DFT results

Compound & System & Theory & Shortest bond from adsorbate O to surface Ru [Å] \\
\hline
methyl alcohol adsorbed on an uncovered ruthenium (10$\bar{1}$0) surface & associative (non-dissociative) adsorption at 1.09 nm⁻² & vdW-DF2 & 2.33 \\